First-principles data

r²SCAN run on WO3 (space group No. 113), -1.6% uniaxial strain along [001] finished: lattice parameter a = 7.639 Å, unit-cell edge length c = 3.829 Å, crystallographic density Dx = 6.892 g cm⁻³, average nearest-neighbor distance = 1.802 Å, smallest first-neighbour distance of tungsten = 1.797 Å, longest W bond length in the first coordination shell = 2.050 Å [measured: unstrained WO3 (P21/c): density = 7.16 g/cm³]